{"formula": "orthorhombic EuBiO4", "sg": "Fddd", "xc": "r²SCAN+rVV10", "formation enthalpy [eV atom⁻¹]": -1.91}
{"formula": "trigonal Mn3VF8", "sg": "P-31m", "xc": "r²SCAN+U", "formation enthalpy [eV atom⁻¹]": -2.93}